DFT results

Task: estimate the PBEsol on HSE06 geometries result for a Zn atom occupying a Si lattice site (Zn_Si) in 4H-SiC (4H polytype, charge -1, spin 1/2, on the hexagonal site of Si, about Cs symmetry, nucleus: C with 4 Si at 1.88 to 1.90 Å, 5.99 Å from the atom with the most spin, mean of 2 alike) (remark: a mean over unlike nuclei or directions).
Answer: A_iso(¹³C) 3.63 MHz, axial component b of the carbon-13 hyperfine tensor (A∥ = a + 2b) 3.17 MHz and Voronoi spin population of the atom 0.028 electrons